First-principles data

Crystal & Symmetry & Functional & Relative coherence contribution to the lattice thermal conductivity at 300 K (BTE, r2SCAN) [%] & κ_L anisotropy (max/min) at 300 K from the r²SCAN phonon BTE & Minimum over directions of the lattice thermal conductivity κ_l at 300 K from r2SCAN Boltzmann transport [W m-1 K-1] & Mean phonon Γ/ω (r2SCAN, 300 K) [%] & Mean phonon thermal conductivity at 300 K calculated with the r2SCAN functional [W m-1 K-1] \\
\hline
Mg3V2O8 & Cmce & Boltzmann equation in r2SCAN & 6.21 & 1.22 & 8.66 & 1.4 & 9.52 \\